DFT (LDA) predicts that monoclinic NiP<sub>2</sub> (+1.6% isotropic strain within the (100) plane) (remark: doubtful: the gap is so narrow that the bands may be inverted) has a hole mass (harmonic mean over directions) of 0.176 m_e.

DFT (PBE) gives ordered Mg<sub>0.25</sub>Cd<sub>0.5</sub>Zn<sub>0.25</sub>O [P3m1, trigonal] (-1.5% isotropic strain within the (11-20) plane) a hole mass (harmonic mean over directions) of 0.333 m_e, an energy relative to the unstrained cell of 2.957 meV/atom and a mean in-plane stress, positive in tension of -2.013 GPa.

DFT (LDA) predicts that CuInCl<sub>4</sub> [P2/m, monoclinic] (remark: doubtful: the gap is so narrow that the bands may be inverted) has a hole mass (harmonic mean over directions) of 3.933 m_e.

DFT (PBEsol) gives BaAl<sub>2</sub>ZrO<sub>6</sub> [P2<sub>1</sub>/m, monoclinic] a hole mass (harmonic mean over directions) of 1.441 m_e.

DFT (PBE) gives ordered Hf<sub>0.5</sub>Zr<sub>0.25</sub>Ti<sub>0.25</sub>O<sub>2</sub> [Pm, monoclinic] (+3% isotropic strain within the (010) plane) a hole mass (harmonic mean over directions) of 1.249 m_e.

LAK predicts that Li<sub>5</sub>TaO<sub>5</sub> [C2/m, monoclinic] (remark: doubtful) has a hole mass (harmonic mean over directions) of 1.922 m_e.

rev-vdW-DF2 predicts that ordered Sn<sub>0.5</sub>Ge<sub>0.5</sub>Se [Pmc2<sub>1</sub>, orthorhombic] has a hole mass (harmonic mean over directions) of 0.358 m_e.

DFT (r2SCAN) predicts that Ge3SiO8 [Cmmm] has a hole mass (harmonic mean over directions) of 1.291 m_e.

DFT (PBE) predicts that NaH<sub>6</sub>TeO<sub>6</sub>F [R3, rhombohedral] (uniaxial [0001] strain of -2.4%) (remark: doubtful) has a hole mass (harmonic mean over directions) of 5.896 m_e.

DFT (LDA) gives Al4Ga3As7 [R3m] (+0.75% shear strain between [1-100] and [0001]) a hole mass (harmonic mean over directions) of 0.122 m_e.

r2SCAN+rVV10 gives InAlBN3 [Cmcm] a hole mass (harmonic mean over directions) of 0.889 m_e.

DFT (r2SCAN) gives PbMgSeTe [R3m] a hole mass (harmonic mean over directions) of 0.297 m_e.

DFT (PBE) predicts that PbFCl-type BaFI (uniaxial [110] strain of -2.25%) has a hole mass (harmonic mean over directions) of 1.025 m_e, an energy relative to the unstrained cell of 1.131 meV/atom and a uniaxial stress, positive in tension of -0.497 GPa.

PBE+U gives LiCa<sub>2</sub>LaTi<sub>4</sub>O<sub>12</sub> [I4/mmm, tetragonal] (external pressure of 16 GPa) (remark: doubtful) a hole mass (harmonic mean over directions) of 1.786 m_e.

PBE+D2 gives TiSiC<sub>2</sub> [P3m1, trigonal] (remark: doubtful) a hole mass (harmonic mean over directions) of 0.410 m_e.

DFT (PBE) gives ordered Na<sub>1.5</sub>Li<sub>0.5</sub>ZnS<sub>2</sub> [Imm2, orthorhombic] (uniaxial [100] strain of +1.6%) (remark: doubtful) a hole mass (harmonic mean over directions) of 0.681 m_e.

DFT (r2SCAN) predicts that ordered ZnSi<sub>0.75</sub>Ge<sub>0.25</sub>N<sub>2</sub> [P1, triclinic] (remark: doubtful) has a hole mass (harmonic mean over directions) of 1.714 m_e.

DFT (PBE) gives ordered PbZr<sub>0.6</sub>Ti<sub>0.4</sub>O<sub>3</sub> [R3m, rhombohedral] (+1.2% isotropic strain within the (0001) plane) a hole mass (harmonic mean over directions) of 0.837 m_e, an energy relative to the unstrained cell of 3.018 meV/atom and a mean in-plane stress, positive in tension of 3.012 GPa.

GLLB-SC gives Zn8S5Se3 [P3m1] (-1% uniaxial strain along [1-100]) a hole mass (harmonic mean over directions) of 0.490 m_e.

r2SCAN+rVV10 gives ordered Hf<sub>0.4</sub>Zr<sub>0.4</sub>Ti<sub>0.2</sub>O<sub>2</sub> [R-3m, rhombohedral] a hole mass (harmonic mean over directions) of 0.881 m_e.

rev-vdW-DF2 predicts that Sc<sub>2</sub>GeSb<sub>2</sub>Se<sub>7</sub> [P-3m1, trigonal] (-0.75% isotropic strain within the (0001) plane) (remark: doubtful) has a hole mass (harmonic mean over directions) of 0.594 m_e.

DFT (r2SCAN) predicts that Sr<sub>2</sub>AlTaO<sub>6</sub> [P4/mmm, tetragonal] ((001)-plane biaxial strain: +1.5%, cell clamped out of plane) (remark: doubtful) has a hole mass (harmonic mean over directions) of 1.294 m_e.

DFT (PBEsol) gives ordered Cd<sub>0.5</sub>Zn<sub>0.5</sub>S [P-4m2, tetragonal] (external pressure of 4.5 GPa) a hole mass (harmonic mean over directions) of 0.322 m_e.

DFT (PBE) predicts that Sc<sub>2</sub>AsPO<sub>8</sub> [I-4m2, tetragonal] (uniaxial [100] strain of +2%) has a hole mass (harmonic mean over directions) of 3.120 m_e, an energy relative to the unstrained cell of 2.431 meV/atom and a uniaxial stress, positive in tension of 3.461 GPa.